Simulation summary

Compound  Symmetry  Case  observed  Theory  Result
Au2SbTe  P-6m2  -  -  WC  atomic volume 23.8 Å³ per atom
Ga2S3  Imm2  +0.5% biaxial strain in the (001) plane  unstrained Ga2S3 (Cc): band gap 2.8 eV  evGW0@r2SCAN  calculated lowest direct band-gap energy E_dir 3.347 eV